Within r2SCAN+rVV10, cubic Nb(110) on an orthorhombic Si2N2O(110) substrate, lattice match 2 (remark: this method failed a lab check: work of separation) is found to have a work of separation per unit area of 2.57 J/m^2.